Relaxed structures from a DFT study of these cases:
- a 2-atom Al cluster on monolayer 1T-HfS2
- a single Al adatom on monolayer 1T-HfS2
- a 3-atom Al cluster on monolayer 1T-HfS2
- a 4-atom Al cluster on monolayer 1T-HfS2
- a 5-atom Al cluster on monolayer 1T-HfS2
- a 6-atom Al cluster on monolayer 1T-HfS2

They can include metastable forms and reference structures, such as a clean host or a free molecule. Learned potentials proposed many of the starting structures, and made any amorphous part.

A slab (Al3Hf16S32), relaxed in PBEsol:
51
Lattice="14.3895 0 0 7.1948 12.4617 0 0 0 21.1873" pbc="T T F"
S 10.864 2.118 1.74
S 7.112 2.081 1.838
S 16.15 11.349 1.838
S 8.979 5.302 1.89
S 12.504 11.373 1.919
S 19.873 11.356 1.89
S 3.577 2.067 1.994
S 14.429 2.058 1.97
S 12.595 5.236 1.97
S 16.205 5.202 2.042
S 7.207 8.315 2.026
S 10.77 8.335 1.992
S 14.371 8.296 1.994
S 9.007 11.391 1.992
S 5.415 5.204 2.06
S 18.006 8.318 2.06
Hf 8.998 3.136 3.057
Hf 18.007 12.456 3.057
Hf 12.627 3.136 3.318
Hf 14.309 12.415 3.252
Hf 5.363 3.071 3.417
Hf 10.787 6.287 3.412
Hf 16.133 9.34 3.417
Hf 7.241 12.43 3.413
Hf 1.799 3.11 3.47
Hf 3.607 6.237 3.501
Hf 14.385 6.234 3.47
Hf 7.215 6.272 3.472
Hf 5.442 9.343 3.472
Hf 12.573 9.343 3.462
Hf 9.005 9.353 3.509
Hf 10.78 12.448 3.462
S 9.005 1.045 4.644
S 5.455 1.006 4.849
S 12.496 1.029 4.796
S 10.736 4.077 4.796
S 14.392 10.452 4.849
S 1.78 1.028 4.911
S 7.331 4.047 4.866
S 3.624 4.125 4.917
S 14.335 4.123 4.882
S 9.017 7.244 4.937
S 5.42 7.283 4.945
S 12.572 7.258 4.911
S 16.177 7.307 4.918
S 7.185 10.417 4.937
S 10.807 10.393 4.941
S 17.963 10.557 4.866
Al 10.732 0.135 6.193
Al 9.08 2.996 6.192
Al 10.952 2.17 8.127

A slab (Al3Hf16S32), relaxed in rev-vdW-DF2:
51
Lattice="14.5171 0 0 7.2586 12.5722 0 0 0 21.3752" pbc="T T F"
S 10.887 2.095 1.728
S 7.187 2.064 1.924
S 14.589 2.066 1.921
S 9.063 5.315 1.924
S 12.713 5.316 1.922
S 16.269 11.478 1.924
S 20.022 11.477 1.924
S 3.63 2.07 2.03
S 7.277 8.392 2.028
S 10.889 8.429 2.021
S 14.496 8.394 2.031
S 9.115 11.502 2.02
S 12.661 11.501 2.021
S 5.445 5.237 2.069
S 16.328 5.237 2.068
S 18.146 8.383 2.069
Hf 12.706 3.145 3.148
Hf 9.07 3.143 3.152
Hf 18.145 12.569 3.152
Hf 10.887 6.341 3.413
Hf 7.306 12.544 3.412
Hf 14.468 12.544 3.415
Hf 1.834 3.112 3.472
Hf 5.427 3.114 3.472
Hf 3.629 6.286 3.519
Hf 7.275 6.316 3.473
Hf 14.5 6.318 3.472
Hf 5.478 9.428 3.473
Hf 9.083 9.435 3.523
Hf 12.691 9.436 3.528
Hf 16.298 9.429 3.473
Hf 10.888 12.559 3.528
S 9.138 1.085 4.801
S 12.642 1.086 4.799
S 10.891 4.119 4.799
S 1.775 1.044 4.946
S 5.483 1.045 4.947
S 7.384 4.118 4.876
S 14.392 4.118 4.876
S 3.629 4.165 4.95
S 5.465 7.346 4.95
S 9.096 7.301 4.945
S 12.679 7.301 4.946
S 16.309 7.347 4.95
S 7.242 10.513 4.944
S 14.535 10.512 4.947
S 18.146 10.622 4.876
S 10.886 10.476 4.996
Al 10.894 0.023 6.57
Al 9.097 3.137 6.57
Al 12.691 3.135 6.556

A slab (Al4Hf16S32, net moment 1.5 μB), relaxed in r2SCAN+rVV10:
52
Lattice="14.534 0 0 7.267 12.5868 0 0 0 21.4" pbc="T T F"
S 7.273 2.016 1.816
S 5.403 5.309 1.833
S 9.157 5.311 1.835
S 3.525 2.045 1.934
S 11.018 2.063 1.913
S 7.288 8.495 1.927
S 14.538 2.077 2.035
S 10.925 8.412 2.048
S 18.159 8.413 2.042
S 16.369 11.538 2.05
S 9.064 11.558 2.025
S 20.022 11.564 1.999
S 12.735 5.244 2.099
S 16.35 5.233 2.105
S 14.535 8.383 2.124
S 12.701 11.527 2.067
Hf 5.397 3.129 3.061
Hf 9.13 3.125 3.063
Hf 7.264 6.37 3.198
Hf 10.902 6.328 3.441
Hf 18.162 6.333 3.436
Hf 19.993 9.489 3.435
Hf 14.532 12.537 3.424
Hf 18.239 12.557 3.448
Hf 12.764 3.09 3.493
Hf 16.292 3.09 3.495
Hf 12.71 9.44 3.545
Hf 16.356 9.448 3.531
Hf 9.075 9.481 3.457
Hf 7.261 12.576 3.538
Hf 10.827 12.555 3.467
Hf 14.533 6.284 3.562
S 7.264 4.199 4.651
S 5.464 1.185 4.853
S 9.073 1.172 4.856
S 3.776 4.125 4.884
S 10.75 4.12 4.884
S 5.546 7.309 4.869
S 8.976 7.292 4.876
S 18.197 10.501 4.933
S 1.829 1.036 4.976
S 12.685 1.035 4.967
S 14.524 4.153 4.976
S 12.66 7.31 4.974
S 16.402 7.319 4.964
S 7.254 10.44 4.961
S 10.861 10.499 4.952
S 14.53 10.541 4.962
Al 5.485 3.12 6.188
Al 9.028 3.113 6.178
Al 7.257 7.586 6.73
Al 7.262 4.74 7.196

A slab (Al4Hf16S32), relaxed in r2SCAN+rVV10:
52
Lattice="14.534 0 0 7.267 12.5868 0 0 0 21.4" pbc="T T F"
S 18.168 8.293 1.81
S 16.294 11.601 1.847
S 20.04 11.603 1.847
S 10.901 2.205 1.938
S 7.378 8.339 1.909
S 14.425 8.339 1.908
S 9.112 5.26 2.016
S 12.689 5.261 2.016
S 10.901 8.358 2.039
S 3.634 2.087 2.116
S 7.253 2.112 2.053
S 14.548 2.114 2.053
S 5.461 5.231 2.057
S 16.34 5.231 2.056
S 9.088 11.533 2.1
S 12.714 11.533 2.099
Hf 5.498 9.416 3.048
Hf 16.303 9.415 3.049
Hf 10.9 0.084 3.195
Hf 7.26 0.039 3.449
Hf 14.541 0.041 3.45
Hf 3.633 6.25 3.433
Hf 5.451 3.152 3.542
Hf 9.084 3.196 3.455
Hf 12.716 3.197 3.456
Hf 16.35 3.153 3.541
Hf 7.332 6.262 3.452
Hf 14.469 6.263 3.452
Hf 9.136 9.387 3.48
Hf 12.667 9.388 3.478
Hf 10.901 6.277 3.55
Hf 10.901 12.581 3.564
S 18.167 10.486 4.635
S 9.183 1.011 4.881
S 12.617 1.011 4.881
S 7.294 4.218 4.949
S 14.505 4.218 4.949
S 5.445 7.474 4.851
S 16.355 7.474 4.851
S 7.127 10.411 4.875
S 14.673 10.411 4.876
S 1.766 1.028 4.974
S 5.5 1.027 4.974
S 10.9 4.153 4.964
S 3.633 4.253 4.969
S 9.061 7.34 4.965
S 12.739 7.341 4.965
S 10.901 10.443 4.968
Al 16.387 9.417 6.169
Al 19.948 9.417 6.168
Al 10.9 1.25 6.742
Al 18.168 11.011 7.186

A slab (Al4Hf16S32), relaxed in r2SCAN+rVV10:
52
Lattice="14.534 0 0 7.267 12.5868 0 0 0 21.4" pbc="T T F"
S 7.268 2 1.814
S 5.396 5.309 1.849
S 9.139 5.309 1.847
S 3.524 2.046 1.907
S 11.012 2.042 1.91
S 7.266 8.5 1.938
S 14.534 2.066 2.038
S 9.058 11.554 2.011
S 20.008 11.553 2.016
S 12.722 5.237 2.097
S 16.349 5.237 2.098
S 10.915 8.409 2.051
S 14.536 8.382 2.118
S 18.153 8.409 2.054
S 12.707 11.523 2.058
S 16.363 11.523 2.06
Hf 5.4 3.122 3.05
Hf 9.133 3.123 3.048
Hf 7.266 6.378 3.2
Hf 10.905 6.331 3.442
Hf 18.16 6.332 3.447
Hf 14.533 12.541 3.431
Hf 12.766 3.092 3.481
Hf 16.298 3.092 3.48
Hf 12.713 9.443 3.543
Hf 16.353 9.444 3.546
Hf 9.079 9.489 3.454
Hf 19.987 9.49 3.458
Hf 7.266 12.571 3.541
Hf 10.83 12.557 3.451
Hf 18.235 12.557 3.458
Hf 14.532 6.286 3.561
S 7.269 4.195 4.634
S 5.456 1.182 4.851
S 9.077 1.184 4.851
S 3.775 4.118 4.874
S 10.76 4.12 4.873
S 5.55 7.303 4.882
S 8.987 7.306 4.88
S 10.87 10.513 4.949
S 1.837 1.046 4.964
S 12.699 1.046 4.966
S 14.534 4.151 4.968
S 12.666 7.319 4.972
S 16.401 7.319 4.974
S 7.268 10.448 4.964
S 14.532 10.548 4.97
S 18.198 10.512 4.952
Al 5.49 3.122 6.174
Al 9.041 3.125 6.17
Al 7.269 7.577 6.742
Al 7.267 4.733 7.184

A slab (Al4Hf16S32, net moment 0.2 μB), relaxed in r2SCAN+rVV10:
52
Lattice="14.534 0 0 7.267 12.5868 0 0 0 21.4" pbc="T T F"
S 14.534 8.234 1.732
S 12.581 11.617 1.732
S 16.487 11.616 1.733
S 7.266 2.282 1.904
S 10.742 8.299 1.901
S 18.327 8.299 1.903
S 3.629 2.133 2.103
S 10.904 2.132 2.102
S 12.69 5.224 2.101
S 16.379 5.223 2.103
S 5.478 5.26 2.091
S 9.056 5.261 2.09
S 7.267 8.359 2.09
S 9.052 11.525 2.101
S 20.016 11.524 2.102
S 14.534 2.098 2.164
Hf 7.267 0.067 2.941
Hf 12.659 9.407 2.941
Hf 16.408 9.406 2.941
Hf 3.607 0.015 3.447
Hf 10.927 0.015 3.447
Hf 14.534 6.263 3.447
Hf 5.463 3.201 3.515
Hf 9.07 3.201 3.514
Hf 3.687 6.278 3.515
Hf 10.848 6.279 3.513
Hf 5.491 9.401 3.514
Hf 9.044 9.402 3.513
Hf 1.824 3.151 3.592
Hf 12.71 3.151 3.591
Hf 7.267 6.294 3.616
Hf 7.267 12.578 3.591
S 14.533 10.489 4.324
S 5.613 0.908 4.838
S 8.92 0.908 4.837
S 12.757 7.554 4.837
S 16.31 7.554 4.837
S 11.103 10.417 4.837
S 17.964 10.418 4.837
S 1.881 1.01 4.999
S 12.651 1.011 4.998
S 3.667 4.215 5.002
S 7.267 4.16 5.015
S 10.866 4.216 5
S 14.533 4.271 4.999
S 5.419 7.36 5.014
S 9.116 7.361 5.013
S 7.268 10.449 5
Al 13.002 9.605 6.137
Al 16.067 9.604 6.137
Al 14.534 12.259 6.137
Al 14.534 10.489 8.216

A slab (Al4Hf16S32), relaxed in PBEsol:
52
Lattice="14.3895 0 0 7.1948 12.4617 0 0 0 21.1873" pbc="T T F"
S 17.987 8.209 1.791
S 16.128 11.48 1.785
S 19.845 11.48 1.784
S 10.792 2.204 1.874
S 7.314 8.25 1.888
S 14.27 8.25 1.888
S 7.168 2.101 1.977
S 14.416 2.102 1.977
S 5.408 5.188 2.023
S 9.027 5.225 1.995
S 12.558 5.225 1.995
S 16.176 5.188 2.023
S 10.792 8.255 2.034
S 9.012 11.396 2.04
S 12.572 11.396 2.04
S 3.598 2.066 2.057
Hf 5.449 9.325 3.039
Hf 16.135 9.325 3.039
Hf 10.792 0.088 3.12
Hf 0.02 0.032 3.374
Hf 7.175 0.032 3.375
Hf 8.977 3.156 3.395
Hf 12.608 3.156 3.395
Hf 3.597 6.202 3.42
Hf 7.25 6.203 3.446
Hf 14.334 6.203 3.446
Hf 1.802 3.122 3.495
Hf 5.393 3.122 3.495
Hf 9.037 9.296 3.475
Hf 12.547 9.296 3.475
Hf 10.792 12.458 3.517
Hf 10.792 6.216 3.553
S 17.987 10.421 4.598
S 9.073 0.99 4.82
S 12.511 0.99 4.82
S 5.385 7.415 4.841
S 16.199 7.415 4.841
S 7.052 10.33 4.84
S 14.532 10.33 4.84
S 1.744 1.015 4.927
S 5.45 1.015 4.927
S 3.597 4.205 4.941
S 7.224 4.16 4.924
S 14.36 4.159 4.924
S 10.792 4.045 4.97
S 8.969 7.263 4.97
S 12.615 7.263 4.971
S 10.792 10.353 4.955
Al 16.306 9.384 6.188
Al 19.668 9.384 6.188
Al 10.792 1.715 6.464
Al 17.987 11.237 7.087

A slab (Al4Hf16S32), relaxed in rev-vdW-DF2:
52
Lattice="14.5171 0 0 7.2586 12.5722 0 0 0 21.3752" pbc="T T F"
S 18.146 8.286 1.811
S 16.277 11.585 1.831
S 20.016 11.585 1.831
S 10.888 2.202 1.911
S 7.368 8.329 1.904
S 14.407 8.329 1.904
S 7.236 2.115 2.019
S 14.539 2.115 2.019
S 5.454 5.226 2.043
S 16.322 5.226 2.043
S 9.102 5.259 1.999
S 12.673 5.259 1.999
S 10.888 8.343 2.031
S 3.629 2.085 2.095
S 9.086 11.512 2.073
S 12.69 11.512 2.074
Hf 5.492 9.408 3.065
Hf 16.284 9.408 3.065
Hf 10.888 0.083 3.19
Hf 7.242 0.039 3.427
Hf 14.534 0.039 3.426
Hf 9.068 3.189 3.435
Hf 12.708 3.189 3.435
Hf 3.629 6.246 3.44
Hf 5.444 3.148 3.535
Hf 16.332 3.148 3.535
Hf 7.322 6.254 3.456
Hf 14.454 6.254 3.456
Hf 9.122 9.378 3.485
Hf 12.653 9.378 3.485
Hf 10.888 6.271 3.553
Hf 10.888 12.569 3.557
S 18.147 10.484 4.652
S 9.158 1.01 4.874
S 12.617 1.01 4.874
S 5.442 7.464 4.862
S 16.334 7.464 4.862
S 7.127 10.412 4.878
S 14.648 10.412 4.877
S 1.762 1.026 4.978
S 5.496 1.027 4.978
S 10.888 4.128 4.98
S 3.629 4.245 4.98
S 7.29 4.206 4.957
S 14.485 4.206 4.957
S 9.052 7.329 4.983
S 12.723 7.329 4.982
S 10.888 10.437 4.982
Al 16.352 9.406 6.259
Al 19.941 9.406 6.26
Al 10.888 1.53 6.693
Al 18.146 11.157 7.195

A slab (Al4Hf16S32), relaxed in PBEsol:
52
Lattice="14.3895 0 0 7.1948 12.4617 0 0 0 21.1873" pbc="T T F"
S 14.389 8.15 1.711
S 12.454 11.502 1.712
S 16.325 11.502 1.711
S 7.195 2.261 1.86
S 10.633 8.216 1.861
S 18.146 8.216 1.86
S 5.427 5.21 2.035
S 8.963 5.21 2.036
S 7.195 8.272 2.036
S 3.589 2.112 2.054
S 10.8 2.112 2.054
S 14.389 2.077 2.114
S 12.564 5.168 2.054
S 16.214 5.168 2.054
S 8.959 11.412 2.054
S 19.82 11.413 2.054
Hf 7.195 0.069 2.934
Hf 12.531 9.312 2.934
Hf 16.248 9.312 2.934
Hf 3.568 0.017 3.414
Hf 10.822 0.017 3.415
Hf 14.389 6.197 3.415
Hf 5.407 3.169 3.472
Hf 8.982 3.169 3.473
Hf 3.649 6.214 3.472
Hf 10.74 6.214 3.474
Hf 5.437 9.31 3.473
Hf 8.953 9.31 3.473
Hf 1.805 3.119 3.553
Hf 12.585 3.119 3.554
Hf 7.195 6.231 3.572
Hf 7.195 12.455 3.554
S 14.389 10.385 4.32
S 5.549 0.913 4.813
S 8.84 0.913 4.814
S 12.623 7.465 4.814
S 16.156 7.465 4.814
S 10.977 10.315 4.814
S 17.802 10.315 4.814
S 1.862 1.002 4.972
S 12.528 1.002 4.972
S 7.195 4.12 4.979
S 3.634 4.175 4.969
S 10.755 4.175 4.97
S 14.39 4.226 4.972
S 5.367 7.286 4.979
S 9.022 7.286 4.98
S 7.194 10.343 4.97
Al 12.862 9.503 6.12
Al 15.918 9.503 6.12
Al 14.389 12.149 6.12
Al 14.39 10.385 8.223

A slab (Al4Hf16S32), relaxed in rev-vdW-DF2:
52
Lattice="14.5171 0 0 7.2586 12.5722 0 0 0 21.3752" pbc="T T F"
S 14.517 8.241 1.745
S 12.581 11.595 1.745
S 16.454 11.595 1.745
S 7.259 2.265 1.888
S 10.741 8.296 1.888
S 18.294 8.296 1.888
S 3.623 2.127 2.074
S 10.895 2.127 2.075
S 14.517 2.095 2.133
S 12.678 5.217 2.074
S 16.356 5.217 2.074
S 5.474 5.256 2.057
S 9.043 5.256 2.057
S 7.258 8.346 2.057
S 9.042 11.514 2.075
S 19.992 11.514 2.075
Hf 7.259 0.067 2.978
Hf 12.644 9.395 2.978
Hf 16.39 9.395 2.978
Hf 3.599 0.018 3.443
Hf 10.918 0.018 3.443
Hf 14.517 6.251 3.443
Hf 5.454 3.2 3.498
Hf 9.063 3.2 3.498
Hf 3.683 6.267 3.498
Hf 10.834 6.267 3.498
Hf 5.488 9.392 3.498
Hf 9.03 9.392 3.498
Hf 1.82 3.146 3.576
Hf 12.697 3.146 3.576
Hf 7.259 6.286 3.601
Hf 7.259 12.566 3.576
S 14.517 10.477 4.42
S 5.589 0.931 4.849
S 8.928 0.931 4.849
S 12.731 7.518 4.849
S 16.303 7.518 4.849
S 11.062 10.409 4.849
S 17.972 10.409 4.849
S 1.875 1.013 5.003
S 12.642 1.013 5.003
S 3.663 4.21 5
S 7.258 4.156 5.011
S 10.854 4.21 5
S 14.517 4.26 5.003
S 5.414 7.351 5.011
S 9.103 7.351 5.011
S 7.259 10.438 5
Al 12.922 9.556 6.215
Al 16.113 9.556 6.215
Al 14.517 12.319 6.215
Al 14.517 10.477 8.349

A slab (Al5Hf16S32, net moment 0.7 μB), relaxed in r2SCAN+rVV10:
53
Lattice="14.534 0 0 7.267 12.5868 0 0 0 21.4" pbc="T T F"
S 7.3 8.352 1.849
S 9.136 11.552 1.843
S 3.643 2.149 1.926
S 14.508 2.207 1.939
S 5.415 5.225 1.945
S 18.039 8.372 1.93
S 19.946 11.583 1.903
S 16.292 5.305 1.999
S 10.98 8.36 2.037
S 12.777 11.491 2.033
S 7.311 2.085 2.063
S 10.936 2.112 2.091
S 9.147 5.251 2.079
S 12.719 5.277 2.095
S 14.527 8.383 2.098
S 16.361 11.508 2.098
Hf 19.934 9.367 3.13
Hf 14.557 0.07 3.18
Hf 9.102 9.434 3.236
Hf 3.67 0.05 3.292
Hf 7.207 6.235 3.338
Hf 5.441 3.135 3.434
Hf 16.349 3.208 3.384
Hf 18.131 6.267 3.425
Hf 10.885 0.003 3.453
Hf 9.095 3.145 3.526
Hf 12.732 3.197 3.537
Hf 12.748 9.409 3.538
Hf 16.314 9.395 3.532
Hf 14.532 12.585 3.516
Hf 10.941 6.272 3.557
Hf 14.528 6.282 3.581
S 7.231 10.512 4.715
S 1.817 1.04 4.785
S 5.451 7.398 4.756
S 5.387 1.037 4.884
S 12.82 0.953 4.911
S 3.622 4.188 4.874
S 7.226 4.226 4.885
S 8.949 7.435 4.916
S 18.333 10.406 4.9
S 10.785 10.541 4.866
S 9.114 1.016 4.952
S 14.574 4.15 4.969
S 10.898 4.186 4.998
S 12.692 7.349 5.026
S 16.389 7.315 4.973
S 14.533 10.478 4.986
Al 8.002 8.822 6.625
Al 20.14 10.032 6.594
Al 21.334 12.395 6.674
Al 9.469 10.967 6.874
Al 1.832 0.933 7.267

A slab (Al5Hf16S32, net moment 0.9 μB), relaxed in r2SCAN+rVV10:
53
Lattice="14.534 0 0 7.267 12.5868 0 0 0 21.4" pbc="T T F"
S 10.905 2.015 1.836
S 7.196 2.03 1.885
S 9.011 5.307 1.903
S 12.746 5.271 1.914
S 3.627 2.061 2.003
S 14.616 2.063 1.977
S 16.381 5.221 2.005
S 5.438 5.281 1.988
S 7.26 8.394 2.038
S 10.905 8.431 2.003
S 14.531 8.452 2.021
S 20.027 11.519 2.036
S 12.698 11.563 2.024
S 18.172 8.4 2.069
S 9.1 11.544 2.051
S 16.329 11.573 2.079
Hf 9.039 3.117 3.113
Hf 12.719 3.06 3.199
Hf 10.853 6.287 3.276
Hf 14.588 6.333 3.303
Hf 1.921 3.107 3.429
Hf 5.437 3.158 3.388
Hf 12.692 9.536 3.443
Hf 18.235 12.542 3.424
Hf 7.198 0.021 3.5
Hf 3.664 6.286 3.498
Hf 7.211 6.317 3.487
Hf 5.468 9.427 3.502
Hf 9.055 9.463 3.466
Hf 16.372 9.469 3.506
Hf 7.289 12.567 3.505
Hf 10.896 12.582 3.549
S 10.895 4.101 4.715
S 7.345 4.096 4.826
S 5.454 1.101 4.947
S 12.699 1.127 4.854
S 9.108 1.166 4.929
S 3.642 4.173 4.917
S 14.428 4.218 4.908
S 12.695 7.262 4.912
S 16.299 7.32 4.891
S 10.901 10.464 4.947
S 14.506 10.497 4.923
S 18.168 10.525 4.942
S 1.812 1.087 4.95
S 5.447 7.333 4.984
S 9.172 7.313 4.954
S 7.274 10.489 4.962
Al 12.694 5.24 5.989
Al 9.086 3.103 6.247
Al 8.2 5.804 6.465
Al 10.727 4.882 7.648
Al 8.49 4.267 8.549

A slab (Al5Hf16S32, net moment 0.9 μB), relaxed in r2SCAN+rVV10:
53
Lattice="14.534 0 0 7.267 12.5868 0 0 0 21.4" pbc="T T F"
S 14.561 1.978 1.75
S 12.627 5.328 1.751
S 16.441 5.296 1.786
S 3.731 2.007 1.94
S 10.785 2.031 1.897
S 14.504 8.521 1.94
S 7.249 2.047 2.028
S 5.492 5.238 2.042
S 18.183 8.431 2.042
S 16.297 11.548 2.028
S 9.087 5.248 2.076
S 7.299 8.409 2.146
S 10.923 8.437 2.125
S 9.136 11.533 2.124
S 12.721 11.54 2.115
S 19.989 11.538 2.076
Hf 12.707 3.141 2.983
Hf 1.834 3.133 3.084
Hf 14.531 6.316 3.084
Hf 9.016 3.106 3.428
Hf 3.647 6.302 3.4
Hf 10.905 6.317 3.444
Hf 18.098 12.549 3.427
Hf 7.29 12.58 3.442
Hf 5.454 3.114 3.454
Hf 7.259 6.279 3.536
Hf 19.969 9.441 3.536
Hf 16.324 9.461 3.454
Hf 3.677 0.005 3.561
Hf 9.097 9.448 3.609
Hf 12.744 9.477 3.561
Hf 14.514 12.576 3.579
S 14.485 4.167 4.525
S 12.715 1.189 4.824
S 11.021 4.122 4.825
S 9.115 1.067 4.941
S 3.506 4.164 4.852
S 7.266 4.155 4.936
S 16.259 7.247 4.851
S 5.395 7.31 4.942
S 18.132 10.509 4.935
S 5.443 1.09 5.008
S 1.774 1.251 4.951
S 12.871 7.205 4.951
S 9.14 7.288 4.978
S 10.927 10.504 5.033
S 14.566 10.463 5.007
S 7.249 10.565 4.977
Al 12.655 3.111 6.121
Al 16.258 3.369 6.159
Al 14.679 6.105 6.16
Al 14.274 4.046 7.992
Al 16.456 5.308 8.22

A slab (Al5Hf16S32, net moment 0.8 μB), relaxed in r2SCAN+rVV10:
53
Lattice="14.534 0 0 7.267 12.5868 0 0 0 21.4" pbc="T T F"
S 10.868 2.03 1.876
S 14.627 2.055 1.881
S 9.049 5.254 1.868
S 12.771 5.3 1.88
S 7.209 2.034 2.013
S 3.645 2.05 2.03
S 5.404 5.206 1.994
S 16.359 5.231 2.03
S 7.267 8.452 1.967
S 10.936 8.479 1.982
S 20.002 11.534 2.002
S 9.137 11.568 2.008
S 14.521 8.409 2.098
S 18.141 8.399 2.072
S 12.722 11.536 2.095
S 16.325 11.539 2.096
Hf 12.766 3.106 3.109
Hf 9.045 3.135 3.233
Hf 10.89 6.338 3.2
Hf 7.197 6.347 3.291
Hf 1.848 3.104 3.445
Hf 14.578 6.285 3.437
Hf 9.085 9.512 3.427
Hf 18.21 12.549 3.417
Hf 7.316 12.581 3.426
Hf 5.387 3.102 3.467
Hf 3.629 6.286 3.494
Hf 16.352 9.44 3.547
Hf 12.715 9.485 3.543
Hf 19.984 9.451 3.475
Hf 14.488 12.557 3.542
Hf 10.901 12.583 3.568
S 10.921 4.191 4.714
S 12.749 1.17 4.83
S 7.304 4.243 4.841
S 9.082 7.31 4.808
S 1.789 1.058 4.947
S 9.161 1.148 4.935
S 14.435 4.11 4.857
S 3.616 4.176 4.931
S 12.644 7.221 4.927
S 5.495 7.326 4.888
S 7.28 10.511 4.904
S 18.197 10.53 4.944
S 5.458 1.075 4.996
S 16.328 7.302 4.954
S 10.868 10.459 4.981
S 14.525 10.489 5.01
Al 12.583 3.319 6.361
Al 11.7 5.826 6.646
Al 10.054 2.514 6.652
Al 8.381 4.493 6.923
Al 9.342 6.876 7.153

A slab (Al5Hf16S32), relaxed in r2SCAN+rVV10:
53
Lattice="14.534 0 0 7.267 12.5868 0 0 0 21.4" pbc="T T F"
S 9.105 11.569 1.84
S 7.274 8.331 1.904
S 10.967 8.309 1.948
S 18.088 8.302 1.919
S 12.767 11.51 1.925
S 19.95 11.586 1.853
S 3.61 2.171 2.025
S 14.522 2.182 2.039
S 14.546 8.308 1.998
S 16.314 11.523 1.95
S 7.272 2.138 2.061
S 10.924 2.145 2.082
S 12.731 5.23 2.106
S 16.327 5.242 2.092
S 5.426 5.264 2.083
S 9.105 5.26 2.098
Hf 19.898 9.439 3.145
Hf 14.542 0.021 3.235
Hf 9.153 9.43 3.184
Hf 3.707 0.006 3.272
Hf 7.257 6.282 3.448
Hf 12.779 9.405 3.386
Hf 16.32 9.421 3.421
Hf 14.532 12.581 3.438
Hf 18.097 12.559 3.358
Hf 5.446 3.149 3.513
Hf 9.086 3.15 3.531
Hf 16.339 3.195 3.532
Hf 10.949 6.284 3.539
Hf 18.111 6.291 3.518
Hf 12.718 3.192 3.561
Hf 14.53 6.296 3.58
S 7.264 10.455 4.715
S 10.897 10.509 4.778
S 18.217 10.457 4.777
S 1.829 0.923 4.856
S 12.748 0.892 4.921
S 5.415 1.003 4.87
S 9.097 0.998 4.899
S 5.46 7.505 4.903
S 9.05 7.485 4.91
S 14.529 10.483 4.876
S 3.634 4.205 4.976
S 7.256 4.238 4.951
S 10.896 4.203 5.003
S 14.54 4.17 5.026
S 12.706 7.401 4.97
S 16.36 7.387 4.968
Al 6.001 9.307 6.559
Al 8.64 9.142 6.665
Al 20.753 11.981 6.65
Al 8.816 12.187 6.874
Al 10.79 10.531 7.248

A slab (Al5Hf16S32, net moment 0.6 μB), relaxed in r2SCAN+rVV10:
53
Lattice="14.534 0 0 7.267 12.5868 0 0 0 21.4" pbc="T T F"
S 10.885 8.304 1.85
S 12.753 11.575 1.831
S 14.612 8.335 1.924
S 9.048 11.548 1.902
S 7.256 2.148 2.01
S 3.638 2.161 2.015
S 14.543 2.155 2.022
S 9.055 5.229 2.035
S 7.182 8.347 1.978
S 18.181 8.349 2.03
S 16.386 11.521 1.97
S 19.961 11.509 2.006
S 10.904 2.115 2.056
S 5.429 5.252 2.079
S 12.735 5.275 2.077
S 16.378 5.263 2.055
Hf 12.746 9.412 3.103
Hf 3.652 0.003 3.227
Hf 9.058 9.358 3.216
Hf 7.322 0.034 3.305
Hf 14.478 0.042 3.325
Hf 10.841 6.255 3.44
Hf 16.397 9.418 3.433
Hf 10.894 0.002 3.479
Hf 9.088 3.143 3.503
Hf 5.458 3.205 3.498
Hf 12.709 3.175 3.507
Hf 16.353 3.226 3.477
Hf 7.256 6.284 3.521
Hf 14.591 6.289 3.499
Hf 19.91 9.403 3.464
Hf 3.639 6.294 3.584
S 10.906 10.436 4.701
S 14.441 10.473 4.823
S 5.424 0.947 4.895
S 1.857 0.953 4.904
S 9.035 1.004 4.908
S 12.754 1.024 4.898
S 10.894 4.225 4.95
S 9.101 7.424 4.867
S 12.698 7.473 4.915
S 7.365 10.512 4.916
S 18.159 10.484 4.927
S 3.633 4.166 4.984
S 7.265 4.191 4.967
S 14.549 4.207 4.956
S 5.469 7.376 4.978
S 16.334 7.389 4.972
Al 9.117 11.519 6.022
Al 12.697 9.384 6.283
Al 13.546 12.099 6.632
Al 10.983 10.943 7.734
Al 13.258 10.418 8.639

A slab (Al5Hf16S32), relaxed in r2SCAN+rVV10:
53
Lattice="14.534 0 0 7.267 12.5868 0 0 0 21.4" pbc="T T F"
S 10.912 2.011 1.843
S 7.192 2.039 1.88
S 8.985 5.31 1.907
S 12.742 5.254 1.905
S 3.622 2.063 1.999
S 14.618 2.053 1.977
S 16.382 5.225 1.999
S 5.45 5.286 2.01
S 10.89 8.439 1.995
S 14.532 8.454 2.003
S 20.009 11.509 2.041
S 12.696 11.561 2.018
S 7.255 8.386 2.085
S 18.173 8.408 2.061
S 9.094 11.535 2.063
S 16.338 11.569 2.063
Hf 9.045 3.114 3.099
Hf 12.739 3.056 3.204
Hf 10.868 6.292 3.235
Hf 14.592 6.342 3.304
Hf 1.912 3.112 3.444
Hf 5.426 3.154 3.387
Hf 12.715 9.532 3.441
Hf 18.224 12.547 3.433
Hf 3.632 0.007 3.547
Hf 7.211 0.013 3.477
Hf 3.648 6.29 3.492
Hf 7.21 6.307 3.534
Hf 5.449 9.429 3.525
Hf 9.065 9.474 3.474
Hf 16.367 9.471 3.495
Hf 7.28 12.568 3.515
S 10.893 4.12 4.699
S 7.345 4.07 4.824
S 5.46 1.095 4.935
S 12.705 1.128 4.862
S 9.101 1.168 4.919
S 3.64 4.175 4.921
S 14.432 4.223 4.906
S 12.695 7.265 4.886
S 16.298 7.321 4.89
S 10.91 10.47 4.944
S 14.512 10.503 4.923
S 1.807 1.085 4.952
S 5.42 7.332 4.99
S 9.219 7.301 4.95
S 7.281 10.491 4.972
S 18.163 10.527 4.953
Al 12.688 5.249 5.988
Al 9.095 3.094 6.269
Al 8.176 5.809 6.483
Al 10.732 4.858 7.661
Al 8.495 4.24 8.57
